Lu2IrCoC2 (Pmmm, orthorhombic) by DFT (PBE) (remark: doubtful: it includes the strain energy of another functional's geometry) → formation energy -0.41 eV/atom